Relaxed structures from a DFT study of N on O's site next to interstitial H in Sc2O3 (Ia-3)

They can include metastable forms and reference structures, such as a clean host or a free molecule. Learned potentials proposed many of the starting structures, and made any amorphous part.

A periodic cell (HNO95Sc64, charge -2), relaxed in DD-r2SCAN (23.5% exact exchange):
161
Lattice="0 9.7988 9.7988 -9.7988 -9.7988 0 0 -9.7988 9.7988" pbc="T T T"
O -1.512 -1.163 1.062
O -3.84 -3.382 1.165
O -6.066 -5.957 1.516
Sc -2.426 -2.447 2.429
Sc -0.347 -0.021 2.428
Sc -7.355 -7.35 2.451
Sc -4.545 -4.896 2.452
O -8.635 -8.737 3.374
O -6.059 -3.832 3.38
O -3.738 -1.07 3.388
O -5.969 -8.275 3.73
O -3.838 -6.414 3.733
O -1.064 -1.517 3.736
O -8.287 -6.065 3.827
O -3.386 -3.738 3.836
O -1.512 1.158 3.832
Sc -4.909 -2.454 4.56
Sc -0.006 2.452 4.561
Sc -7.352 -9.451 4.894
Sc -2.449 -5.253 4.898
Sc -7.341 -4.554 4.892
Sc -2.454 -0.351 4.896
Sc -4.897 -7.348 5.244
Sc -9.796 -12.253 5.256
O -6.399 -6.075 5.947
O -8.284 -10.968 5.967
O -3.378 -8.63 5.965
O -8.735 -8.316 6.044
O -1.513 -3.742 5.967
O -3.39 1.159 5.966
O -1.062 -6.417 6.071
O -5.983 -3.397 6.074
O -3.838 -1.517 6.063
O -1.064 3.388 6.061
O -8.645 -3.85 6.315
O -8.637 -13.636 6.435
O -6.05 -8.757 6.385
O -3.731 -5.968 6.412
O -1.169 -1.072 6.407
Sc -9.453 -9.802 7.35
Sc -7.339 -7.383 7.346
Sc -2.451 -2.451 7.349
Sc -2.425 2.468 7.349
Sc -7.353 -12.249 7.352
Sc -4.551 -9.79 7.351
Sc -2.453 -7.349 7.354
Sc -5.247 -4.904 7.358
Sc -0.353 -4.901 7.35
Sc -4.565 -0.007 7.354
Sc -7.446 -2.552 7.452
Sc -0.282 4.984 7.456
O -8.659 -6.112 8.158
O -8.638 -15.757 8.287
O -6.067 -10.865 8.284
O -1.166 -8.727 8.287
O -3.708 -3.843 8.279
O -6.081 -1.078 8.296
O -1.183 1.045 8.268
O -8.739 -11.332 8.636
O -3.836 -8.277 8.634
O -5.982 -6.417 8.622
O -1.062 -3.386 8.637
O -8.756 -1.418 8.643
O -3.843 1.515 8.637
O -1.212 6.495 8.65
O -6.428 -13.535 8.738
O -3.411 -10.949 8.733
O -8.273 -8.691 8.712
O -1.511 -6.06 8.736
H -8.754 -3.845 8.738
O -6.319 -3.736 8.747
O -3.389 -1.165 8.724
O -1.519 3.767 8.734
Sc -4.909 -12.245 9.448
Sc -0.001 -7.349 9.447
Sc -9.774 -7.343 9.46
Sc -4.899 -2.447 9.453
Sc -7.496 -5.207 9.744
Sc -7.352 -15.049 9.799
Sc -7.35 -10.151 9.8
Sc -2.448 -9.457 9.806
Sc -2.45 -4.549 9.801
Sc -7.348 -0.335 9.801
Sc -2.454 0.351 9.79
Sc -2.461 5.265 9.795
Sc -4.927 -7.325 10.149
Sc -9.709 -2.557 10.083
Sc -0.001 -2.452 10.149
Sc -4.898 2.453 10.151
O -8.285 -13.538 10.859
O -6.399 -8.648 10.855
N -8.765 -6.393 10.943
O -3.37 -6.061 10.865
O -1.519 -1.178 10.854
O -6.414 1.176 10.864
O -3.396 3.74 10.866
O -8.736 -16.21 10.959
O -5.967 -11.318 10.964
O -1.062 -8.283 10.96
O -8.207 -3.706 10.999
O -3.826 -3.386 10.965
O -5.949 -1.492 10.974
O -1.107 1.472 10.954
O -8.64 -10.867 11.309
O -3.733 -8.729 11.315
O -6.033 -5.96 11.312
O -1.159 -3.839 11.312
O -8.626 -1.066 11.307
O -3.747 1.073 11.313
O -1.153 5.961 11.295
Sc -9.448 -14.699 12.249
Sc -7.349 -12.247 12.245
Sc -7.394 -7.3 12.184
Sc -9.433 -4.93 12.236
Sc -4.556 -4.908 12.245
Sc -2.449 -2.454 12.249
Sc -5.244 0.006 12.249
Sc -0.352 0.009 12.24
Sc -2.434 2.457 12.235
Sc -5.253 -9.784 12.255
Sc -2.451 -7.349 12.251
Sc -7.348 -2.434 12.285
O -8.644 -8.751 13.201
O -1.159 -5.964 13.185
O -6.044 -3.829 13.21
O -3.729 -1.064 13.177
O -1.18 3.831 13.209
O -8.737 -13.179 13.505
O -5.952 -8.307 13.55
O -3.824 -6.411 13.542
O -1.066 -1.508 13.525
O -6.418 -10.972 13.634
O -3.37 -3.731 13.642
O -8.706 -3.36 13.591
O -1.52 1.165 13.627
O -8.286 -6.062 13.678
O -6.385 -1.147 13.657
Sc -9.79 -7.347 14.342
Sc -4.892 -2.452 14.35
Sc -7.351 -9.455 14.697
Sc -2.429 -5.246 14.724
Sc -7.351 -4.544 14.701
Sc -2.45 -0.342 14.691
Sc -9.797 -12.242 15.034
Sc -4.9 -7.355 15.044
O -8.297 -10.975 15.78
O -6.406 -6.062 15.77
O -1.508 -3.723 15.781
O -8.729 -8.278 15.862
O -5.962 -3.381 15.871
O -3.852 -1.489 15.851
O -6.067 -8.731 16.223
O -3.736 -5.961 16.216
O -1.175 -1.05 16.198
Sc -9.45 -9.788 17.138
Sc -7.35 -7.345 17.145
Sc -5.257 -4.901 17.148
Sc -2.481 -2.442 17.134
O -3.78 -3.826 18.079
O -5.969 -6.409 18.44
O -8.28 -8.606 18.536

A periodic cell (HNO95Sc64, charge +3, net moment 1 μB), relaxed in r2SCAN:
161
Lattice="0 9.8338 9.8338 -9.8338 -9.8338 0 0 -9.8338 9.8338" pbc="T T T"
O -1.508 -1.151 1.074
O -3.971 -3.311 1.434
O -6.103 -6.001 1.528
Sc -0.312 0.071 2.444
Sc -7.397 -7.4 2.469
Sc -4.661 -5.098 2.471
Sc -2.315 -2.324 2.49
O -8.657 -8.75 3.41
O -5.926 -3.812 3.445
O -3.745 -1.076 3.4
O -3.877 -6.459 3.749
O -1.008 -1.417 3.737
O -5.982 -8.314 3.754
O -8.295 -6.073 3.849
O -1.515 1.206 3.859
N -2.872 -3.565 4.418
Sc -9.832 -7.347 4.582
Sc -4.984 -2.332 4.65
Sc -7.364 -9.471 4.914
Sc -2.46 -5.569 4.942
Sc -7.355 -4.564 4.936
Sc -2.457 -0.3 4.933
Sc -9.758 -12.185 5.208
Sc -4.952 -7.418 5.31
O -1.949 -3.584 5.444
O -8.31 -10.992 5.97
O -3.382 -8.678 5.993
O -6.43 -6.086 5.993
O -3.403 1.202 5.984
O -8.766 -8.314 6.092
O -1.017 -6.405 6.13
O -5.98 -3.382 6.108
O -3.876 -1.441 6.119
O -1.069 3.41 6.096
O -8.817 -13.657 6.387
O -6.085 -8.777 6.447
O -8.653 -3.858 6.428
O -1.171 -1.103 6.427
O -3.753 -6.048 6.478
Sc -7.423 -12.308 7.363
Sc -9.491 -9.818 7.378
Sc -4.552 -9.838 7.36
Sc -7.381 -7.372 7.385
Sc -2.459 -7.418 7.436
Sc -5.27 -4.923 7.391
Sc -7.382 -2.457 7.391
Sc -2.528 -2.361 7.443
Sc -4.596 0.047 7.395
Sc -2.461 2.473 7.364
Sc -0.334 4.919 7.364
Sc -0.275 -5.013 7.472
O -8.645 -15.822 8.34
O -6.104 -10.917 8.295
O -1.17 -8.791 8.337
O -8.666 -5.994 8.316
O -3.748 -3.829 8.286
O -6.09 -1.061 8.321
O -1.171 1.072 8.303
O -1.078 -3.414 8.546
O -6.471 -13.582 8.742
O -8.778 -11.349 8.655
O -3.852 -8.328 8.675
O -5.987 -6.439 8.67
O -8.772 -1.522 8.667
O -3.842 1.531 8.668
O -1.063 6.423 8.673
O -3.408 -11.007 8.768
O -8.312 -8.678 8.774
O -1.5 -6.114 8.801
O -6.437 -3.752 8.778
O -3.406 -1.157 8.78
O -1.516 3.752 8.784
Sc -4.968 -12.256 9.353
Sc -9.826 -17.245 9.514
Sc -9.819 -7.38 9.479
Sc -4.944 -2.465 9.494
Sc -7.377 -15.105 9.842
Sc -7.384 -10.182 9.827
Sc -2.475 -9.477 9.845
Sc -7.381 -5.272 9.837
Sc -2.472 -4.572 9.822
Sc -7.373 -0.349 9.836
Sc -2.442 0.356 9.833
Sc -2.411 5.225 9.804
Sc -4.923 -7.368 10.19
Sc -9.815 -2.454 10.175
Sc 0 -2.466 10.159
Sc -4.921 2.428 10.163
O -8.296 -13.581 10.903
O -6.434 -8.691 10.905
O -3.408 -6.078 10.891
O -8.348 -3.752 10.896
O -1.496 -1.177 10.88
O -6.43 1.17 10.901
O -3.426 3.783 10.91
O -8.76 -16.272 11.009
O -5.901 -11.415 11.018
O -1.074 -8.302 11.008
O -8.777 -6.438 11.002
O -3.848 -3.4 10.99
O -5.986 -1.521 11.006
O -1.06 1.506 10.996
O -8.636 -10.92 11.347
O -1.159 -3.854 11.299
O -8.663 -1.057 11.348
O -3.741 1.066 11.339
O -3.746 -8.755 11.367
O -6.095 -5.992 11.353
O -1.234 5.999 11.379
H -4.692 -12.512 11.532
Sc -9.477 -14.751 12.291
Sc -7.385 -12.294 12.296
Sc -5.26 -9.79 12.301
Sc -7.377 -7.372 12.283
Sc -2.459 -7.347 12.301
Sc -9.498 -4.926 12.285
Sc -4.573 -4.912 12.288
Sc -7.373 -2.456 12.281
Sc -2.461 -2.467 12.28
Sc -5.265 -0.01 12.295
Sc -0.342 -0.024 12.293
Sc -2.431 2.41 12.253
O -8.665 -8.774 13.231
O -1.162 -5.956 13.238
O -6.102 -3.856 13.234
O -3.746 -1.074 13.229
O -1.169 3.792 13.217
O -8.711 -13.231 13.579
O -5.987 -8.305 13.583
O -3.851 -6.422 13.581
O -8.784 -3.388 13.56
O -1.056 -1.535 13.571
O -6.441 -10.985 13.69
O -8.325 -6.085 13.671
O -3.403 -3.742 13.674
O -6.442 -1.167 13.68
O -1.522 1.158 13.679
Sc -9.798 -7.405 14.385
Sc -4.928 -2.463 14.398
Sc -2.461 -5.249 14.748
Sc -7.397 -4.566 14.73
Sc -2.456 -0.372 14.745
Sc -7.386 -9.468 14.76
Sc -9.822 -12.292 15.1
Sc -4.921 -7.347 15.094
O -8.309 -11.002 15.821
O -6.457 -6.076 15.825
O -1.513 -3.741 15.825
O -8.769 -8.313 15.925
O -6.037 -3.399 15.921
O -3.852 -1.542 15.929
O -6.091 -8.752 16.268
O -3.755 -5.955 16.276
O -1.166 -1.079 16.271
Sc -9.482 -9.843 17.212
Sc -7.362 -7.395 17.211
Sc -5.286 -4.926 17.203
Sc -2.438 -2.46 17.207
O -3.762 -3.856 18.243
O -5.988 -6.433 18.506
O -8.314 -8.667 18.602

A periodic cell (HNO95Sc64), relaxed in r2SCAN:
161
Lattice="0 9.8338 9.8338 -9.8338 -9.8338 0 0 -9.8338 9.8338" pbc="T T T"
O -1.51 -1.168 1.08
N -3.926 -3.356 1.202
O -6.092 -6.003 1.528
Sc -7.381 -7.38 2.458
Sc -4.576 -4.97 2.5
Sc -2.405 -2.48 2.501
Sc -0.351 0.006 2.459
O -8.669 -8.764 3.402
O -6.086 -3.847 3.401
O -3.744 -1.08 3.398
O -5.987 -8.313 3.749
O -3.83 -6.469 3.768
O -1.046 -1.502 3.767
O -8.317 -6.084 3.851
O -3.397 -3.762 3.898
O -1.523 1.174 3.851
Sc -4.912 -2.463 4.579
Sc -0.004 2.463 4.568
Sc -7.378 -9.477 4.916
Sc -2.453 -5.28 4.933
Sc -7.38 -4.562 4.92
Sc -2.46 -0.348 4.923
Sc -4.919 -7.379 5.279
Sc 0 -2.458 5.278
O -8.324 -10.997 5.979
O -3.395 -8.666 5.985
O -6.437 -6.081 5.984
O -1.513 -3.751 5.994
O -3.398 1.171 5.987
O -8.771 -8.31 6.087
O -1.06 -6.442 6.094
O -5.987 -3.397 6.092
O -3.85 -1.515 6.092
O -1.072 3.402 6.091
O -8.666 -13.686 6.432
O -6.09 -8.758 6.434
O -3.749 -5.989 6.448
O -8.669 -3.848 6.438
O -1.174 -1.065 6.445
Sc -7.393 -12.289 7.359
Sc -9.487 -9.827 7.377
Sc -4.56 -9.821 7.363
Sc -7.382 -7.37 7.376
Sc -2.455 -7.378 7.383
Sc -5.271 -4.918 7.379
Sc -0.35 -4.919 7.38
Sc -7.378 -2.46 7.378
Sc -2.458 -2.46 7.379
Sc -4.564 0.001 7.379
Sc -2.465 2.468 7.381
Sc -0.364 4.924 7.384
O -8.661 -15.82 8.317
O -6.104 -10.882 8.287
O -1.167 -8.771 8.319
O -8.674 -5.978 8.317
O -3.749 -3.85 8.316
O -6.086 -1.068 8.315
O -1.173 1.078 8.315
O -6.463 -13.585 8.73
O -8.774 -11.349 8.662
O -3.394 -10.986 8.733
O -3.849 -8.311 8.667
O -5.989 -6.437 8.666
O -1.067 -3.4 8.668
O -8.77 -1.521 8.665
O -3.852 1.519 8.668
O -1.083 6.444 8.67
O -8.321 -8.658 8.769
O -1.517 -6.087 8.771
O -6.437 -3.749 8.77
O -3.398 -1.169 8.77
O -1.537 3.765 8.776
Sc -4.934 -12.286 9.374
Sc -9.833 -17.211 9.483
Sc -4.917 -2.459 9.482
Sc -0.009 2.468 9.481
Sc -7.369 -15.102 9.835
Sc -7.38 -10.182 9.829
Sc -2.46 -9.491 9.838
Sc -7.378 -5.269 9.835
Sc -2.458 -4.564 9.835
Sc -7.375 -0.356 9.835
Sc -2.459 0.353 9.835
Sc -2.497 5.288 9.848
Sc -4.917 -7.375 10.186
Sc 0 -2.459 10.185
Sc -4.918 2.455 10.19
Sc -0.004 7.377 10.185
O -8.312 -13.581 10.901
O -6.436 -8.665 10.9
O -3.399 -6.085 10.9
O -8.318 -3.748 10.9
O -1.518 -1.169 10.899
O -6.437 1.163 10.901
O -3.397 3.744 10.914
O -8.768 -16.268 11.002
O -5.987 -11.348 10.987
O -1.068 -8.312 11.003
O -8.766 -6.438 11.003
O -3.849 -3.398 11.002
O -5.985 -1.522 11.003
O -1.064 1.517 11.003
O -8.665 -10.9 11.351
O -3.748 -8.767 11.354
O -6.086 -5.985 11.353
O -1.168 -3.85 11.353
O -8.664 -1.065 11.354
O -3.747 1.065 11.353
O -1.17 5.976 11.354
H -4.588 -12.571 11.516
Sc -9.481 -14.752 12.291
Sc -7.383 -12.29 12.293
Sc -5.267 -9.83 12.292
Sc -7.374 -7.378 12.29
Sc -2.459 -7.374 12.291
Sc -9.479 -4.923 12.292
Sc -4.565 -4.917 12.291
Sc -7.38 -2.457 12.291
Sc -2.458 -2.459 12.29
Sc -5.271 0 12.292
Sc -0.351 -0.002 12.292
Sc -2.45 2.453 12.294
O -8.662 -8.77 13.232
O -1.17 -5.981 13.233
O -6.089 -3.85 13.225
O -3.748 -1.067 13.226
O -1.164 3.848 13.237
O -8.767 -13.23 13.581
O -5.981 -8.317 13.58
O -3.851 -6.436 13.58
O -8.772 -3.4 13.582
O -1.067 -1.521 13.579
O -6.433 -11.003 13.68
O -8.312 -6.089 13.681
O -3.399 -3.748 13.682
O -6.439 -1.166 13.683
O -1.512 1.165 13.685
Sc -9.829 -7.378 14.4
Sc -4.919 -2.457 14.392
Sc -2.46 -5.268 14.75
Sc -7.377 -4.564 14.743
Sc -2.459 -0.353 14.745
Sc -7.372 -9.484 14.75
Sc -9.832 -12.291 15.102
Sc -4.916 -7.377 15.102
O -8.311 -11.004 15.818
O -6.441 -6.088 15.813
O -1.518 -3.745 15.814
O -8.763 -8.316 15.92
O -5.99 -3.394 15.908
O -3.852 -1.516 15.909
O -6.084 -8.767 16.27
O -3.754 -5.984 16.265
O -1.165 -1.063 16.262
Sc -9.479 -9.833 17.209
Sc -7.375 -7.378 17.211
Sc -5.283 -4.922 17.193
Sc -2.452 -2.451 17.197
O -3.759 -3.841 18.119
O -5.981 -6.435 18.5
O -8.313 -8.667 18.601

A periodic cell (HNO95Sc64, charge -2), relaxed in r2SCAN:
161
Lattice="0 9.8338 9.8338 -9.8338 -9.8338 0 0 -9.8338 9.8338" pbc="T T T"
O -1.519 -1.168 1.063
O -3.855 -3.393 1.171
O -6.09 -5.976 1.522
Sc -2.435 -2.455 2.438
Sc -0.351 -0.022 2.436
Sc -7.381 -7.376 2.46
Sc -4.559 -4.913 2.461
O -8.664 -8.771 3.385
O -6.082 -3.848 3.391
O -3.749 -1.072 3.4
O -5.988 -8.304 3.741
O -3.854 -6.438 3.745
O -1.065 -1.524 3.747
O -8.316 -6.089 3.844
O -1.519 1.164 3.848
O -3.398 -3.75 3.852
Sc -4.927 -2.464 4.576
Sc -0.006 2.46 4.576
Sc -7.378 -9.483 4.911
Sc -2.457 -5.273 4.916
Sc -7.366 -4.569 4.909
Sc -2.464 -0.354 4.913
Sc -9.83 -12.297 5.276
Sc -4.915 -7.374 5.264
O -8.313 -11.009 5.986
O -3.389 -8.659 5.984
O -6.423 -6.098 5.967
O -1.519 -3.753 5.986
O -3.402 1.165 5.985
O -8.769 -8.344 6.068
O -1.063 -6.441 6.093
O -6.003 -3.41 6.098
O -3.855 -1.523 6.087
O -1.065 3.399 6.085
O -8.675 -3.867 6.337
O -6.073 -8.791 6.409
O -3.743 -5.987 6.435
O -1.175 -1.073 6.431
O -8.666 -13.686 6.459
Sc -7.379 -12.293 7.378
Sc -9.486 -9.837 7.376
Sc -4.566 -9.825 7.378
Sc -7.364 -7.409 7.373
Sc -2.461 -7.375 7.381
Sc -5.266 -4.921 7.383
Sc -0.356 -4.919 7.376
Sc -2.46 -2.46 7.375
Sc -4.58 -0.007 7.381
Sc -2.433 2.477 7.374
Sc -7.478 -2.567 7.484
Sc -0.287 5.005 7.484
O -8.689 -6.129 8.189
O -8.668 -15.811 8.316
O -6.091 -10.901 8.313
O -1.172 -8.761 8.316
O -3.719 -3.858 8.308
O -6.105 -1.08 8.326
O -1.189 1.047 8.297
O -8.772 -11.372 8.665
O -8.302 -8.719 8.746
O -3.853 -8.305 8.663
O -6.003 -6.44 8.653
O -1.063 -3.398 8.666
O -8.791 -1.423 8.673
O -3.859 1.521 8.667
O -1.212 6.518 8.68
O -6.451 -13.582 8.772
O -3.422 -10.99 8.766
O -1.517 -6.084 8.769
H -8.779 -3.853 8.763
O -6.34 -3.748 8.781
O -3.4 -1.17 8.757
O -1.525 3.78 8.768
Sc -4.926 -12.289 9.48
Sc -9.809 -7.369 9.491
Sc -0.001 -7.376 9.479
Sc -4.916 -2.454 9.486
Sc -7.378 -15.105 9.834
Sc -7.376 -10.189 9.835
Sc -2.457 -9.489 9.841
Sc -7.523 -5.228 9.776
Sc -2.458 -4.563 9.835
Sc -7.373 -0.337 9.836
Sc -2.463 0.354 9.824
Sc -2.47 5.285 9.83
Sc -9.741 -2.566 10.122
Sc -4.945 -7.351 10.187
Sc -0.001 -2.46 10.187
Sc -4.916 2.462 10.189
O -8.314 -13.585 10.895
O -6.422 -8.676 10.892
O -3.382 -6.084 10.902
O -1.525 -1.183 10.89
O -6.438 1.182 10.901
O -3.407 3.751 10.903
O -8.769 -16.269 11
O -5.986 -11.359 11.005
O -1.064 -8.312 11.001
N -8.797 -6.416 10.982
O -8.236 -3.72 11.035
O -3.842 -3.398 11.006
O -5.968 -1.498 11.016
O -1.107 1.479 10.996
O -8.657 -1.07 11.348
O -1.158 5.98 11.335
O -8.669 -10.903 11.35
O -3.745 -8.763 11.356
O -6.057 -5.979 11.353
O -1.165 -3.855 11.353
O -3.759 1.075 11.354
Sc -7.42 -7.325 12.226
Sc -9.48 -14.752 12.293
Sc -7.375 -12.291 12.289
Sc -5.273 -9.819 12.299
Sc -2.46 -7.376 12.295
Sc -9.467 -4.948 12.281
Sc -4.571 -4.926 12.289
Sc -2.458 -2.463 12.293
Sc -7.375 -2.442 12.33
Sc -5.264 0.006 12.293
Sc -0.355 0.008 12.285
Sc -2.444 2.465 12.28
O -8.673 -8.784 13.247
O -1.165 -5.983 13.231
O -3.741 -1.066 13.223
O -6.068 -3.845 13.256
O -1.186 3.846 13.254
O -8.77 -13.225 13.552
O -5.971 -8.338 13.597
O -3.841 -6.435 13.589
O -8.739 -3.37 13.637
O -1.068 -1.514 13.572
O -6.442 -11.013 13.685
O -8.315 -6.085 13.726
O -3.381 -3.743 13.694
O -6.408 -1.153 13.709
O -1.526 1.17 13.678
Sc -9.825 -7.374 14.392
Sc -4.909 -2.461 14.4
Sc -7.377 -9.489 14.75
Sc -2.459 -0.345 14.744
Sc -2.437 -5.267 14.776
Sc -7.378 -4.559 14.754
Sc -9.832 -12.285 15.089
Sc -4.918 -7.383 15.099
O -8.327 -11.016 15.835
O -6.43 -6.086 15.823
O -1.514 -3.736 15.837
O -8.763 -8.307 15.92
O -5.981 -3.393 15.929
O -3.868 -1.495 15.909
O -6.091 -8.765 16.282
O -3.748 -5.98 16.275
O -1.182 -1.051 16.257
Sc -9.483 -9.823 17.198
Sc -7.376 -7.371 17.206
Sc -5.277 -4.919 17.209
Sc -2.49 -2.451 17.195
O -3.791 -3.842 18.143
O -5.987 -6.433 18.504
O -8.308 -8.635 18.604
